First-principles data

CrSeBr (chromium selenide bromide) in P3m1, trigonal
functional: r²SCAN+rVV10
remark: doubtful
conduction-band effective mass: 0.91 mₑ

Cs2K2CdAsP in R3m
functional: WC
conduction-band effective mass: 0.30 mₑ

MgZnPb4Sn2Se4S4 in Pm, monoclinic
functional: AM05
conduction-band effective mass: 0.25 mₑ

RbKAgAs in P21/m
functional: DFT-PBEsol
conduction-band effective mass: 0.29 mₑ

Mg2Cd3Se3Te2 in R3m, rhombohedral
functional: HISS
conduction-band effective mass: 0.15 mₑ

In2SnTeO8 in Cmmm, orthorhombic
functional: DFT-PBEsol
conduction-band effective mass: 0.18 mₑ

CaTlI3 in P2_1/m, monoclinic, two-dimensional structure, 4-layer-thick film
functional: rVV10
conduction-band effective mass: 0.68 mₑ

ScPb2BiO6 in P2_1/c, monoclinic
functional: N12
remark: doubtful
conduction-band effective mass: 0.56 mₑ

LiBi3O4At2 in Amm2, orthorhombic
functional: DFT-HSE06
conduction-band effective mass: 0.33 mₑ

Hf2ZrS3Se3 in P31m, trigonal
functional: DFT-r2SCAN
conduction-band effective mass: 0.59 mₑ

Li3AgF4 in Pm-3m, cubic
functional: optB88-vdW
conduction-band effective mass: 0.57 mₑ

Zn2WO4 in C2/c
functional: DFT-r2SCAN
conduction-band effective mass: 0.74 mₑ

BaSr4SnS6 in C2/m
functional: DFT-PBEsol
remark: doubtful
conduction-band effective mass: 0.43 mₑ

MoReS4 in Pm, monoclinic, two-dimensional structure, layer number N = 1
functional: HSEsol
conduction-band effective mass: 1.11 mₑ

LaSiO3F in P-62m
functional: DFT-r2SCAN
conduction-band effective mass: 0.53 mₑ

In2Al2P3Sb in Cm, monoclinic
functional: DFT-PBEsol
conduction-band effective mass: 0.13 mₑ

Na2LiRh3S6 in R-3
functional: SOGGA
conduction-band effective mass: 0.36 mₑ

Bi3InSb2Te9 in Cm, monoclinic, two-dimensional structure, layer number N = 1
functional: r²SCAN+D3(BJ)
conduction-band effective mass: 0.68 mₑ

CsTiTe2 in C2/c, monoclinic
functional: r²SCAN+rVV10
remark: doubtful
conduction-band effective mass: 1.75 mₑ

SrCrO4 (strontium chromate) in Imma, orthorhombic
functional: DFT-PBEsol
conduction-band effective mass: 2.20 mₑ

K2H2SSe in P-1
functional: DFT-PBEsol
conduction-band effective mass: 0.36 mₑ

GaAl2B2P5 in Imm2, orthorhombic
functional: DFT-PBEsol
remark: doubtful
conduction-band effective mass: 0.36 mₑ

Sr4Li4Cu3AgO8 in Pm, monoclinic
functional: DFT-PBEsol
conduction-band effective mass: 1.18 mₑ

Al2S2Se in C2/m
functional: rev-vdW-DF2
remark: doubtful
conduction-band effective mass: 0.57 mₑ